{"formula": "orthorhombic Ru2SrB2", "sg": "Fddd", "xc": "DFT-r2SCAN", "net moment [μB per atom]": 0.00}
{"formula": "trigonal GaMn3V2", "sg": "P-3m1", "xc": "DFT-r2SCAN", "net moment [μB per atom]": 0.73}
{"formula": "scheelite-type CrYO4", "xc": "r²SCAN+U", "remark": "the magnetic order is undecided", "net moment [μB per atom]": 0.00}
{"formula": "orthorhombic TiSe", "sg": "Pnma", "xc": "DFT-r2SCAN", "net moment [μB per atom]": 0.00}